ωB97X-D3(BJ) run on vapor-phase exchange reaction [Ir(acac)(CO)2] + TiCl4 → IrCl(CO)2 + [Ti(acac)Cl3], acac: acetylacetonate finished: Ir-Cl distance (new bond, first product) = 2.23 Å, MBO of the newly formed Ir–Cl bond in product 1 = 0.98, first product's Hirshfeld charge on iridium = 0.11 e, Ti-O distance (new bond, second product) = 1.90 Å, Mayer's bond order for the new titanium-oxygen bond in the second-listed product = 1.19, Hirshfeld atomic charge of Ti in the second reaction product = 0.46 e
HSE06-D3(BJ)//r2SCAN+rVV10 run on α-cristobalite SiO2(101) with 4.9 single silanols per nm², reaction O-GaMe2* + glycol → O-GaMe(OCH2CH2OH)* + CH4 (co-reactant's ligand exchange; following O-H* + GaMe3 → O-GaMe2* + CH4; the grafted Ga is bonded to one O and one OH of the surface), 1.63 nm² cell finished: post-reaction slab LUMO (vs. vacuum, any volatile product removed) = -1.18 eV
HSE06 on r2SCAN geometries run on amorphous In-Ga-Zn oxide (In:Ga:Zn = 2:3:1), Ga atom (bonded to 5 O at 1.89 to 2.04 Å), defect-free, quenched sample 8 (remark: such values missed their lab check; a learned potential made the glass; the sign means little, as η is near 1) finished: ⁷¹Ga quadrupole coupling C_Q (eQV_zz/h) = -17.0 MHz
HSE06 ΔSCF on r2SCAN+rVV10 geometries run on H:Si0.5Ge0.5(100)-(2×1) with both atoms of every dimer singly H-terminated, Sn atom (in C6H18N3Sn; bonded to 3 N, and to Si of the surface) of the adsorbed product of the step Si-H* + Sn(NMe2)4 → Si-Sn(NMe2)3* + HNMe2, coverage 0.82 × 10¹⁴ cm⁻² (remark: its lab check passed, but had no case like this; one random arrangement of the alloy; its calibration, in a metal, may not carry over; the product may have lower forms) finished: Sn 3d5/2 BE (vs. E_vac of the adsorbate-free surface, one-point calibration to experiment) = 490.21 eV
r2SCAN+rVV10 with HSE06 band edges run on rhombohedral molybdenum disulfide, molybdenum-site gadolinium (Gd(Mo)) (remark: the carriers may be the host's own; this method missed its lab check; 4f levels left out) finished: E(1−/2−) - E_VBM = 0.80 eV, E_CBM - E(1−/2−) = 0.62 eV
PBEsol run on diffusion of the Ti self-interstitial along the (011) twin boundary in C54 TiSi2, axes ordered a < b < c (remark: not checked against measurements) finished: energy change on moving the defect from bulk TiSi2 to the boundary (negative if energetically favourable) = -1.64 eV
HSE06 on r2SCAN geometries run on a-InGaO (In:Ga = 1:2), Ga atom (bonded to 5 O at 1.89 to 2.04 Å), no defects, quench #3 (remark: such values missed their lab check; a learned potential made the glass) finished: ⁷¹Ga quadrupole coupling C_Q (eQV_zz/h) = 13.2 MHz
HSE06 on r2SCAN geometries run on a-GaZnO (Ga:Zn = 1:1), O atom (bonded to 1 Ga and 2 Zn; 2.75 Å from the defect) at an O vacancy (charge +2; the missing O was bonded to 1 Ga and 2 Zn; nearest metals Zn at 1.9 Å, Ga at 2.4 Å, Zn at 2.4 Å, Ga at 2.7 Å and Zn at 2.8 Å) (remark: such values missed their lab check; a learned potential made the glass) finished: NQCC C_Q for ¹⁷O = 5.35 MHz
r2SCAN on HSE06 geometries run on monoclinic gallium oxide, gallium-site potassium (K(Ga)), charge +2, spin 2, on the Ga site with 4 O at a mean 1.84 Å, about C1 symmetry, nucleus: O with 2 Ga at 1.85 to 1.87 Å and 1 K at 2.29 Å, 3.77 Å from the atom with the most spin (remark: a lower, rearranged state exists; the ground state is unsure; the sign means little, as η is near 1) finished: ¹⁷O quadrupolar coupling constant C_Q = 9.66 MHz
r2SCAN+rVV10 run on an O vacancy near the interface of amorphous Al2O3 on SnO(001), 6.1 Å into the amorphous Al2O3 from interface 2, at a site bonded to 3 Al (remark: one site in one model; not converged with the cell's size; a lower structure may be missing; the same calculation in HSE06 missed its lab check) finished: disproportionation energy U_eff for 2 D^q → D^(q+1) + D^(q−1), q = +1 = -1.05 eV
PBEsol ΔSCF on r2SCAN+rVV10 geometries run on clean (0001) surface of hexagonal La2O3, Hf atom (bonded to 3 N and 5 C, and to O of the surface) of intact adsorbed HfCp(NMe2)3, coverage 0.83 × 10¹⁴ cm⁻² (remark: its lab check passed, but had no case like this; its calibration, in a metal, may not carry over; a little less sure, as it converged slowly; less sure for a transition metal in a compound) finished: Hf 4f7/2 BE (vs. E_vac of the adsorbate-free surface, one-point calibration to experiment) = 20.19 eV
HISS run on V_O in amorphous In-Al-Zn-O (In:Al:Zn = 3:1:2 at. ratio), Fermi level at the conduction band minimum (CBM), statistics over 24 possible electron trap sites (remark: a learned potential made the glass; not checked against measurements) finished: percentage of sites whose stable charge state is 0 = 54 %, percentage of sites whose stable charge state is +2 = 46 %
PBEsol run on Ga/Y co-doped rocksalt AlN with 8.33% Ga and 8.33% Y on the cation sites, relaxed lattice parameters and positions (zero stress), one Al40Ga4Y4N48 SQS, no configurational averaging (remark: the same calculation in HSE06 missed its lab check) finished: calculated band gap E_g (counting any defect levels) = 2.94 eV
r2SCAN + T-matrix and Boltzmann transport run on 4H-SiC (P63mc), W on C's site, 4H polytype, hexagonal (h) C site, charge +3, 1 unpaired electron, W relaxed off the site, like an interstitial beside a vacancy, no free-carrier scattering, 1e20 defects/cm³ (remark: this method missed its lab check on dopants that give free carriers; the defect's scattering is probably a little low; leaves out scattering by the defect's spin or reorientation) finished: phonon thermal conductivity normal to the c-axis at 300 K = 87.3 W m-1 K-1, lattice thermal conductivity along the c axis at 300 K = 82.6 W m-1 K-1
RPBE on r2SCAN+rVV10 geometries run on a shorted capacitor of wurtzite Ga0.67Sc0.33N (0001) between Mo(110) electrodes, 8 cation planes thick, ordered alloy with zigzag chains of the rarer cation, bcc Mo strained to fit the film, single domain (remark: the same calculation in r2SCAN+rVV10 missed its lab check; the electrode is strained by up to 5.2%; an interface reacted; includes any change in the interface's bonding) finished: ΔΦ_B for electrons (P away from electrode − P toward electrode) = -0.10 eV
rev-vdW-DF2 run on pristine (111) facet of Pt, ordered monolayer of the sulfonic acid C8H18O3S (R-SO3H → RSO3* + ½ H2, R = octyl), 4.28 molecules/nm², 2 per cell (remark: not checked against measurements) finished: WF of the uncoated surface = 5.99 eV
one-shot HSE06 on r2SCAN+rVV10 orbitals and geometries run on a free-standing (101) film of 5 cation layers cut from tetragonal (P42/nmc) Hf0.5Zr0.5O2, indexed on a 3.6 × 3.6 × 5.2 Å cell, Hf and Zr in alternate planes, with 4 H2O taken up on each face per 45 Å² cell (remark: the same calculation in r2SCAN+rVV10 missed its lab check; the bare film is only metastable; it may have no barrier to the lower form; only metastable) finished: adsorption energy per H2O relative to the bare film (negative if favorable) = -0.955 eV
r²SCAN run on Mo segregant at the Ta-terminated Ir(111)/WC-type TaN(0001) coincidence interface, on the highest-compression Ir site, 1 solute per 1.02 nm², 16:13 surface-cell ratio, 13.9° in-plane rotation, TaN under 2.7% and 2.7% strain (remark: not checked against measurements; an idealized interface, with no sites tried inside the TaN) finished: solute binding energy relative to a substitutional site in bulk Ir, negative if bound = 0.30 eV
r²SCAN run on a-GaZnO (Ga:Zn = 1:2), O atom (bonded to 2 Ga and 2 Zn at 1.92 to 2.07 Å), no defects, quench #7 (remark: such values missed their lab check; a learned potential made the glass) finished: NQCC C_Q for ¹⁷O = -2.66 MHz, asymmetry parameter of the nuclear quadrupole interaction = 0.74
HSE06-D3(BJ)//r2SCAN+rVV10 run on hydrogen-passivated germanium (110) surface, reaction CH3(g) + H* → CH4(g) (abstraction by a radical) at a surface Ge atom, 1.36 nm² surface cell (remark: r2SCAN+rVV10 missed its lab check on barriers; no saddle was found) finished: max(E_j − E_i) over all states i and later states j of the reaction path, including the desorbed state = 0.13 eV
HSE06 run on hafnon (hafnium silicate), lanthanum-phosphorus pair (La(Hf)–P(Si)), global-minimum configuration found for each charge state (remark: not checked against measurements) finished: E_f(strained) − E_f(unstrained) for q = -2 at E_F = E_VBM, hydrostatic ΔV/V_0 = -1.5% = 498 meV, E_f(strained) − E_f(unstrained) for q = -2 at E_F = E_VBM, hydrostatic ΔV/V_0 = +1.5% = -502 meV, change in defect formation energy at -2% biaxial strain in the (001) plane for charge state -2, with the Fermi level at the VBM = 755 meV, change in defect formation energy at +2% biaxial strain in the (001) plane for charge state -2, with the Fermi level at the VBM = -726 meV, formation enthalpy change of the defect in charge state -2 with uniaxial loading along [100] to -1% strain, preferred orientation, Fermi energy at the valence-band edge = 177 meV, formation enthalpy change of the defect in charge state -2 with uniaxial loading along [100] to +1% strain, preferred orientation, Fermi energy at the valence-band edge = -181 meV
ωB97M-V//ωB97X-D3(BJ) run on gas-phase dissociation La(NH2)(OEt)2⁻ → La(NH2)(OEt)⁻ + OEt (remark: not checked against measurements; a structure keeps a stray imaginary mode) finished: energy of dissociation at 0 K = 4.37 eV
RPBE//rev-vdW-DF2 run on reaction Co(Me-amd)2* + H* → Co(Me-amd)* + HMe-amd* on Co/Si-terminated CoSi(100) precovered with 10.2 H per nm², 1.56 nm² cell, HMe-amd: N,N'-dimethylacetamidine, Me-amd: N,N'-dimethylacetamidinate (remark: the clean surface was searched harder than the layer; DFT didn't follow the whole path; the clean surface's cell may differ in width; it binds differently on the clean surface) finished: change in apparent activation energy relative to the clean surface, both measured from the gas phase = 2.26 eV
HSE06 on r2SCAN geometries run on isolated Ir atom dissolved in a-SiO2 (OH:Si = 1:6), averaged over the lowest-energy site in each cell (remark: not checked against measurements; the glass is a bond-switching model) finished: E(3+/2+) - E_VBM = 0.27 eV, E(2+/1+) - E_VBM = 2.16 eV, E(1+/0) - E_VBM = 3.37 eV, acceptor ionization energy (0/1−) = 4.75 eV
RPBE on r2SCAN geometries run on MoC (molybdenum monocarbide) (P-6m2), vacancy-mediated migration of silicon, at a C lattice site with a paired C vacancy, rich limits bounded by the pure elements or by spontaneously forming vacancies, no competing compounds included (remark: the same calculation in r2SCAN missed its lab check; diffusion in real samples may be far faster) finished: diffusion activation energy at the equilibrium vacancy concentration under Mo-rich conditions = 3.61 eV, diffusion activation energy at the equilibrium vacancy concentration under C-rich conditions = 3.97 eV
ωB97M-V//ωB97X-D3(BJ) run on the reactant complex of the gas-phase protolysis Pt(CH3)CpF2 + HF → PtCpF3 + CH4, singlet (remark: not checked against measurements) finished: enthalpy at 298 K with respect to the infinitely separated reactants = -66.5 kJ/mol
RPBE//rev-vdW-DF2 run on the reaction Ir(MeCp)(cod)* → Ir(cod)* + (MeCp)* on Ir(100), cod: 1,5-cyclooctadiene (remark: the path may rise further; only an estimate, as no saddle converged) finished: intrinsic activation energy of the surface step, from the adsorbed reactant = 0.23 eV, transition-state energy referenced to the vapor-phase reactant = 0.33 eV
HSE06 (relaxed in HSE06) run on Cl on O's site in amorphous In-Ga-Zn oxide (In:Ga:Zn = 1:2:1), at an O site originally bonded to Zn at 1.99 Å, In at 2.16 Å, Ga at 2.18 Å, In at 2.23 Å (remark: a learned potential made the glass; not checked against measurements; one site in one model; may include the glass's own relaxation) finished: Fermi level, counted upwards from the conduction band minimum, at which the ion takes two electrons and parts into a neutral O vacancy and a distant ion (charge +1) = -0.15 eV
LAK on r2SCAN geometries run on amorphous indium gallium zinc oxide with an atomic ratio of In:Ga:Zn = 1:3:6, O atom (bonded to 2 Ga and 2 Zn; 2.53 Å from the defect) at an O vacancy (charge +2; the missing O was bonded to 1 Ga and 2 Zn; nearest metals Zn at 1.8 Å, Ga at 2.4 Å, Zn at 2.5 Å, Zn at 2.7 Å and Ga at 2.8 Å) (remark: such values missed their lab check; a learned potential made the glass; includes a lasting rearrangement of the glass) finished: NQCC C_Q for ¹⁷O = 2.32 MHz
PBE0-D3(BJ)//ωB97X-D3(BJ) run on RuF5 + HBr → RuBrF4 + HF (gas-phase protonolysis) (remark: the same calculation in ωB97M-V missed its lab check on transition metals' reaction enthalpies) finished: enthalpy of reaction at 298 K = -89.7 kJ/mol
HSE06 run on Si4O5N2/Si(001), Si atom (bonded to 1 H at 1.47 Å, 2 O at 1.61 to 1.62 Å and 1 N at 1.72 Å; 1.9 Å from the defect's centre; 4.6 Å into the amorphous Si4O5N2 from the other interface) at an O vacancy (charge +1; spin moment 1 μB; 4.7 Å into the amorphous Si4O5N2 from the interface) in a stack (remark: one small model of the interface; atoms move off their sites; a bond of the stack has broken) finished: IAO partial charge on Si in the ground state = 1.53 e
r2SCAN-D4/SMD//B3LYP-D4 with no outer waters run on ligand-exchange equilibrium [V(H2O)6]³⁺ + SO4²⁻ ⇄ [V(SO4)(H2O)5]⁺ + H2O in aqueous medium, ligand, in any protonation state: sulfate (remark: the same calculation in ωB97M-V/SMD missed its lab check; the method's mean absolute error on like measurements is 10.1 log units) finished: base-10 logarithm of the binding constant K at 25 °C = 21.6